Computed values

With r2SCAN, we obtain for Pa2Ru6P (#225) an absorption cross section per particle volume (C_abs/V) for a small sphere immersed in water, 400 to 700 nm of 8.7 μm²/μm³ and an absorption cross section per particle volume (C_abs/V) for a small sphere immersed in water, 700 to 1350 nm of 4.9 μm²/μm³.
Calculations on CsRbTlF3 (#11) with r2SCAN yield an energy above the hull (EAH) of 63 meV/atom, a cohesive energy (E_coh) of 3.50 eV/atom, a D_calc of 5.39 g/cc and a formation energy per atom including spin-orbit coupling of -2.452 eV/atom.
Calculations on C18H18O (#4) with r2SCAN + SOC yield a spin splitting of the valence band of 0.00 meV and a conduction band spin-splitting energy of 0.00 meV.
Calculations on Sc3NiGa3Si2 (#189) with r2SCAN yield a V/N of 16 A^3/atom.
With r2SCAN, we obtain for V3Fe4Zn (#166) a G-modulus of 77.5 GPa, a Young's modulus of 193 GPa, a negative ratio of transverse to axial strain of 0.25, a D_calc of 7.27 g/cc, an inverse volume compressibility of 128 GPa and an elastic anisotropy index Aᵁ of 0.55.
Calculations on Zr3PdN (#63) with r2SCAN yield a second-order elastic constant C44 of 61.6 GPa, a second-order elastic constant C55 of 93.5 GPa and a second-order elastic constant C66 of 69.0 GPa.
Calculations on C20H28N6O6 (#2) with r2SCAN+rVV10 yield a V/N of 8 A^3/atom.
Calculations on CaSc2O4 (#63) with r2SCAN yield a size of the Sc NMR quadrupolar coupling CQ of 16.3 MHz and a highest-frequency Sc NQR line of 3.33 MHz.
Calculations on Na2HgSe2 (#139) with HSE06 yield a calculated min. direct gap of 2.36 eV, a bandgap calculated with spin–orbit coupling (SOC) of 1.85 eV and a calculated minimum vertical band gap in the presence of SOC of 2.24 eV.
With r2SCAN+U, we obtain for Ce2Ta2O7Cl2 (#12) a DOS effective mass md* of the conduction band of 5.6 m0, a conduction band effective density of states Nc at 300 K of 3.3e+20 cm⁻³, an E(next same-spin CB) − E(lowest CB) of 0.36 eV, a hole density-of-states effective mass of 22 m0, an effective density of states in the valence band at 300 K of 2.7e+21 cm⁻³ and a ΔE to next VB (same spin) of 0.01 eV.
With HSE06, we obtain for K3Bi2MnSe6 (C2/m) a calculated min. direct gap of 0.33 eV.
Calculations on RbK2AlSb2 (#72) with r2SCAN+rVV10 yield a DOS effective mass md* of the conduction band of 0.21 m0, a conduction band effective density of states Nc at 300 K of 2.3e+18 cm⁻³, an energy separation between the two lowest conduction bands of 0.70 eV, a hole effective mass mh* of 1.0 m0, a hole density-of-states effective mass of 2.4 m0 and an effective density of states in the valence band at 300 K of 9.1e+19 cm⁻³.